Q: What does r2SCAN+rVV10 give for a surface Mo atom (bonded to 2 O and 10 Mo, and to C of the adsorbate; 1.1 Å below the adsorbate-free surface's top heavy atom) beside reacted ZnEt2 (split into C2H5Zn (on Mo) and C2H5 (on Mo)) on Mo(110), with half a layer of O in threefold hollows (2×1) (coverage 0.89 per nm²) (remark: other products may be lower)?
A: The shortest bond length Mo-O is 2.06 Å, the longest bond length Mo-O is 2.09 Å, the shortest bond length Mo-Mo is 2.57 Å, the longest bond length Mo-Mo is 3.19 Å and the bond length Mo-C (to the adsorbate) is 2.48 Å.